{"compound": "β-Si₃N₄(0001) with surface densities of 6.0 nm⁻² for NH₂ and 6.0 nm⁻² for NH", "system": "band of the rock of NH2 bonded to Si (4 modes per cell) at the reacting site before the step N-H* + SiMe3(NMe2) → N-SiMe2(NMe2)* + CH4, supercell cross-section 1.5 nm²", "method": "r2SCAN+rVV10", "remark": "not checked against measurements", "infrared intensity (per cell, field normal to the surface) [km/mol]": 5.7}
{"compound": "InMe3 adsorbed on W(110), with half a layer of O in threefold hollows (2×1)", "system": "0.88 intact molecules per nm²", "method": "r2SCAN+rVV10", "remark": "at best metastable, as a reacted form is lower in r2SCAN+rVV10", "deformation energy of the surface [eV]": 0.04, "deformation energy of the adsorbate [eV]": 0.07, "interaction energy of the deformed adsorbate and surface [eV]": -1.03, "nonlocal dispersion term of the adsorption energy [eV]": -0.51}
{"compound": "gas-phase dissociative ionization e⁻ + Sn(tBu)(NMe2)2 → Sn(tBu)(NMe2)⁺ + NMe2 + 2 e⁻", "method": "B2GP-PLYP-D3(BJ)//ωB97X-D3(BJ)", "remark": "not checked against measurements", "thermochemical threshold energy at 0 K [eV]": 8.10}
{"compound": "*HCOO → *CO₂ + *H over Rh(111)", "method": "RPBE//rev-vdW-DF2", "activation barrier from the adsorbed reactant [eV]": 1.02}
{"compound": "amorphous WO3 with 4.1 OH per nm² (a model of tungsten's native oxide)", "system": "reaction aniline → C6H7N(H)* (in which the surface's O-H bond parts, with what it took from the surface in brackets), 1.46 nm² cell, gas at 10 Pa", "method": "transition-state theory on ωB97M-V//r2SCAN+rVV10", "remark": "r2SCAN+rVV10 missed its lab check on sticking probabilities; no saddle was found; one patch of a glass that a learned potential made; the product can fall back, so it assumes a further step that takes 1 s", "log10 of the net rate per site in s⁻¹, ignoring competing reactions (150 °C)": 0.5, "log10 of the net rate per site in s⁻¹, ignoring competing reactions (250 °C)": -2.3, "log10 of the net rate per site in s⁻¹, ignoring competing reactions (350 °C)": -4.1, "log10 of the net rate per site in s⁻¹, ignoring competing reactions (450 °C)": -5.4}
{"compound": "Al₃Y", "space_group": "P6₃/mmc", "system": "Yᵢ", "method": "RPBE + defect scattering theory", "remark": "not checked against measurements; a host atom left its site as it relaxed", "residual resistivity in the dilute limit (averaged over directions) [μΩ cm per at.%]": 46.6}
{"compound": "phosphosilicate glass (P/Si molar ratio 0.125, simulated as Si₃₂P₄O₇₄)", "system": "reaction Si-O + HBr → Si-Br + H-O of one molecule with one Si-O bond, single typical site: bond length 1.61 Å, Si under attack with 4 O neighbors, departing O with 2 Si neighbors and a bond angle of 158°", "method": "r2SCAN+rVV10", "remark": "not checked against measurements; the glass is a bond-switching model", "energy of the molecule beside the bond before it reacts (relative to the free gas and the empty glass) [eV]": -0.20}
{"compound": "amorphous MoO₃, OH coverage 4.1 nm⁻² (native MoOx model)", "system": "reaction [C4H9S]* + MoCl5 → Cl* + [C4H9S]MoCl4 at a full inhibitor layer of butanethiol (bound by BuSH + OH* → C4H9S* + H2O; 4.1 per nm²), 1.46 nm² slab cell, gas phase at 10 Pa", "method": "transition-state theory on HSE06-D3(BJ)//r2SCAN+rVV10", "remark": "not checked against measurements; a lower path may exist; from a constrained structure, not a true saddle; one patch of a glass that a learned potential made; with estimated vibrations", "log10 of the net rate per site in s⁻¹, ignoring competing reactions (250 °C)": -9.8, "log10 of the net rate per site in s⁻¹, ignoring competing reactions (400 °C)": -7.7, "log10 of the net rate per site in s⁻¹, ignoring competing reactions (550 °C)": -6.4}